{"compound": "LiAgGa₂Te₄", "space_group": "I4̄", "system": "under uniaxial strain of +2.4% in the [110] direction", "method": "vdW-DF3-opt1", "strain energy [meV atom⁻¹]": 1.898, "longitudinal stress in uniaxial tension (+) or compression (−) [GPa]": 0.887}
{"compound": "Ga₅AlN₆", "space_group": "Cmmm", "system": "under biaxial strain of -2% in the (001) plane", "method": "MS-B86bl", "strain energy [meV atom⁻¹]": 9.718, "average in-plane stress (tensile positive) [GPa]": -8.048}
{"compound": "GaN", "system": "under biaxial strain of +3% in the (112̄0) plane", "method": "DFT-PBEsol", "strain energy [meV atom⁻¹]": 24.07, "average in-plane stress (tensile positive) [GPa]": 11.00}
{"compound": "delafossite PdCoO₂", "system": "under biaxial strain of +1.6% in the (101̄0) plane", "method": "PET-OMat-S (machine-learned potential)", "strain energy [meV atom⁻¹]": 6.645, "average in-plane stress (tensile positive) [GPa]": 6.247}